Computed values

At the PBEsol+SOC level, A15 Fe shows a net magnetic moment μ of 2.32 μB/atom. Measurements on Fe (cubic) find a saturation moment per atom of 2.23 μB.
At the r²SCAN+SOC level, VSe [P63/mmc] (remark: not the ground state) shows a net magnetic moment μ of 1.49 μB/atom.
At the HSE level, Co₅Fe₂ [Immm] shows a net magnetic moment μ of 2.15 μB/atom.
According to HSE, NiPbTi [F4̄3m] (lattice parameters set to TiPtPb values) has a net magnetic moment μ of 0.00 μB/atom.
At the WC level, Mn3PtPdNi7 [Pmmm] shows a net magnetic moment μ of 1.20 μB/atom.
At the DFT-LDA level, Mn₇Ru [Im3̄m] shows a net magnetic moment μ of 0.57 μB/atom.
At the GGA-PBEsol level, MgO₃V [Cmcm] (-3% (010) biaxial strain, out-of-plane dimension fixed) shows a net magnetic moment μ of 0.20 μB/atom.
At the DFT-LDA level, MgMnSe2 [P4/mmm] (remark: not the ground state) shows a net magnetic moment μ of 1.08 μB/atom.
At the r²SCAN level, CoFe₂Ni₃ [P3m1] shows a net magnetic moment μ of 1.55 μB/atom.
According to r²SCAN+SOC, MnNi6Ga [P-6m2] has a net magnetic moment μ of 0.83 μB/atom.
According to MVS, CuNpOSb [P4/nmm] (+5.4% [110]/[001] shear strain) has a net magnetic moment μ of 0.80 μB/atom.
According to LAK, TaVSi6C8 [Pm] (+3% uniaxial strain along [100], other dimensions held) has a net magnetic moment μ of 0.12 μB/atom.
According to PBEsol+SOC, ZrMnPt2 [P4/mmm] has a net magnetic moment μ of 0.72 μB/atom.
According to r²SCAN, CoIr2Pd3 [R32] (on the lattice of CoNi2Pd3) has a net magnetic moment μ of 0.56 μB/atom.
At the GGA-PBEsol level, Ta2CrFe [P4/mmm] shows a net magnetic moment μ of 0.05 μB/atom.
According to GGA-PBEsol, HfNi6Al [Amm2] (on the lattice of HfPd6Al) has a net magnetic moment μ of 0.05 μB/atom.
At the r²SCAN level, ClF₃V [Pm3̄m] (remark: doubtful: the run may have ended in a false, metastable or unconverged electronic or spin state) shows a net magnetic moment μ of 0.37 μB/atom.
According to vdW-DF2, Co₃Cu₄Fe₃ [P3m1] (lattice parameters set to Fe₃Co₃Pd₄ values) has a net magnetic moment μ of 1.27 μB/atom.
At the r²SCAN+rVV10 level, FeI₃ [R3̄] shows a net magnetic moment μ of 1.25 μB/atom.
According to DFT-LDA, Ni₄Pt [I4/mmm] (ferromagnetic configuration) has a net magnetic moment μ of 0.52 μB/atom.
At the LDA+U level, CrLi₂O₄Rb [I4̄2m] (opposite spins on successive (001) layers) shows a net magnetic moment μ of 0.00 μB/atom.
At the r²SCAN level, Cr3GaC2 [P63/mmc] (+0.5% uniaxial strain along [11-20]) shows a net magnetic moment μ of 0.76 μB/atom.
According to r²SCAN, Ni₇W [Fm3̄m] has a net magnetic moment μ of 0.21 μB/atom.
According to GGA-PBEsol, Ni₅Pd₃ [Cmmm] has a net magnetic moment μ of 0.55 μB/atom.
At the GGA-PBEsol level, Co₃Mo₄Pt₃ [P3m1] (lattice parameters set to Mo₄Co₃Ni₃ values) shows a net magnetic moment μ of 0.35 μB/atom.
According to DFT-LDA, Na2MoF6 [P-31m] (+1.5% biaxial strain in the (10-10) plane) has a net magnetic moment μ of 0.22 μB/atom.
According to DFT-LDA, CoAu2CuIn2 [P3m1] has a net magnetic moment μ of 0.00 μB/atom.
According to r²SCAN, TiCu2Al [Pm-3m] has a net magnetic moment μ of 0.24 μB/atom.
According to GGA-PBEsol, MoS₂SnTe₂ [P3̄m1] (lattice parameters set to ZrSnS₂Te₂ values) has a net magnetic moment μ of 0.35 μB/atom.
According to r²SCAN, Mn₂Mo₃ [P4/mmm] (remark: doubtful) has a net magnetic moment μ of 0.62 μB/atom.
According to r²SCAN, CaNiO₂ [P4/mmm] (pressure: 12 GPa) has a net magnetic moment μ of 0.05 μB/atom.
At the r²SCAN+rVV10 level, CrCuP₂Se₆ [C2] shows a net magnetic moment μ of 0.30 μB/atom.